DFT results

* BN (F-43m), Be on B's site next to a vacancy of N, charge -1, spin 1/2, about Cs symmetry, nucleus: B with 4 N at 1.56 to 1.57 Å, 2.5 Å from the atom with the most spin: DFT-HSE06 (remark: in a test radical the isotropic part was over 25% off the all-electron value) a_iso(¹¹B) 12.4 MHz, dipolar hyperfine coupling T of ¹¹B (A∥ = a_iso + 2T) 1.18 MHz